First-principles data

Within r²SCAN, Pt2MnSi (Cmcm) is found to have a formation energy from the elements of -0.73 eV/atom. Within r²SCAN, AgCr2Se4 (Fd-3m) is found to have a formation energy from the elements of -0.65 eV/atom.